Compound	Symmetry	Method	Remark	Bulk over shear modulus	Longitudinal sound speed [km/s]	Transverse sound speed [km/s]	Mean sound speed [km/s]	Debye temperature [K]	Minimum lattice thermal conductivity [W/(m K)]
La3YBi2	P-4m2	r2SCAN+rVV10	metallic, and in good metals electrons carry most of the heat	2.08	3.34	1.81	2.02	186	0.37